Formula & Symmetry & Functional & Remark & Bulk modulus divided by modulus of rigidity & Longitudinal speed of sound [km s⁻¹] & Speed of sound (transverse waves) [km s⁻¹] & Debye velocity [km s⁻¹] & Debye temperature T_D [K] & κ_L,min [W/(m·K)] \\
\hline
Pd2BaGe2 & Cmcm & DFT (r2SCAN) & metallic, and in good metals electrons carry most of the heat & 2.35 & 3.52 & 1.84 & 2.05 & 214 & 0.49 \\
InPd6Mo & P4/mmm & DFT (r2SCAN) & metallic, and in good metals electrons carry most of the heat & 2.41 & 5.00 & 2.58 & 2.89 & 346 & 0.91 \\
In3Ir2TiZr2 & Amm2 & DFT (r2SCAN) & metallic, and in good metals electrons carry most of the heat & 2.20 & 4.65 & 2.47 & 2.76 & 306 & 0.74 \\
Zn2Pd3Mg & P4/mmm & DFT (r2SCAN) & metallic, and in good metals electrons carry most of the heat & 2.41 & 4.83 & 2.49 & 2.79 & 341 & 0.92 \\
WFe2B4 & Immm & DFT (r2SCAN) & metallic, and in good metals electrons carry most of the heat & 1.36 & 7.46 & 4.55 & 5.02 & 737 & 2.2 \\
MnNbTi3 & C2/m & DFT (r2SCAN) & metallic, and in good metals electrons carry most of the heat & 2.91 & 5.86 & 2.85 & 3.20 & 380 & 1.0 \\
Mo3WSe8 & P-6m2 & r²SCAN+rVV10 & - & 1.42 & 3.64 & 2.19 & 2.43 & 263 & 0.59 \\
K3SiS3 & C2/m & r²SCAN+rVV10 & - & 1.66 & 4.73 & 2.73 & 3.03 & 302 & 0.63 \\